- YSr2O3 [#164], P3m1-ordered, unlike-pair fraction 17%: HISS+SOC N(E) within ~0.4 eV of EF 0.162 states/eV per atom
- B31 nickel monosilicide, applied [001]–[100] shear of +5.4%: HSE N(E) within ~0.2 eV of EF 0.184 states/eV per atom
- SnIn2Au6 [#12]: HSE V/N 19.8 Å^3/atom
- RuCrW2N4 [#156]: r²SCAN density 12.41 g/cc, average nearest-neighbor distance 2.092 angstrom, lattice parameter a 2.815 angstrom, c-axis lattice parameter 11.24 angstrom, average W-site bond length (6 nearest neighbors) 2.159 angstrom